{"formula": "reaction Ti(N(CH3)2)2(NH)* + H* → Ti(N(CH3)2)(NH)* + HN(CH3)2* on N/Ti-terminated TiN(100)", "xc": "rev-vdW-DF2", "remark": "the saddle is only one stage's, and another may be higher; DFT didn't follow the whole path", "Ti-N distance in the transition state (breaking bond) [Å]": 4.09, "N-H distance in the transition state (forming bond) [Å]": 1.03, "magnitude of the transition state's imaginary frequency (rigid slab) [cm-1]": 110, "net Bader charge on the adsorbate in the transition state [e]": -0.21, "zero-point correction to the forward barrier [eV]": 0.14}
{"formula": "reaction Ti(CH3NCH2)(N(CH3)2)2(Cp)* → Ti(N(CH3)2)2(Cp)* + CH3NCH2* on Si-terminated C49-TiSi2(021) (axes a < c < b)", "xc": "rev-vdW-DF2", "Ti-N distance in the transition state (breaking bond) [Å]": 3.39, "magnitude of the transition state's imaginary frequency (rigid slab) [cm-1]": 121, "net Bader charge on the adsorbate in the transition state [e]": -1.71, "zero-point correction to the forward barrier [eV]": 0.00}
{"formula": "Ti(N(CH3)2)3* → Ti(N(CH3)2)2* + N(CH3)2* on the Al-terminated Al3Ti(110) surface", "xc": "rev-vdW-DF2", "remark": "the program warned about an electronic state", "Ti-N distance in the transition state (breaking bond) [Å]": 2.90, "magnitude of the transition state's imaginary frequency (rigid slab) [cm-1]": 71, "net Bader charge on the adsorbate in the transition state [e]": -1.23, "zero-point correction to the forward barrier [eV]": -0.05}